Calculated properties

compound, case, theory, remark, ¹⁷O quadrupolar coupling constant C_Q [MHz], asymmetry parameter of the nuclear quadrupole interaction
low-density a-InGaZnO4 (ρ = 4.75 g/cm³), "O atom (bonded to 2 In and 1 Zn; 3.76 Å from the defect) at an O vacancy holding two H (charge 0; as two H on metals; the missing O was bonded to 2 In, 1 Ga and 1 Zn; nearest metals In at 2.0 Å, Ga at 2.3 Å, In at 2.5 Å, Zn at 2.5 Å and Zn at 3.4 Å)", r2SCAN, such values missed their lab check; a learned potential made the glass, 4.91, 0.72